Calculated properties

ZrSiC$_2$ in P3m1, Ta$_{Zr}$ defect, 1 in every 9 substituted by r2SCAN+D3(BJ)-ATM+SOC (remark: doubtful) -> energy of substitution 0.58 eV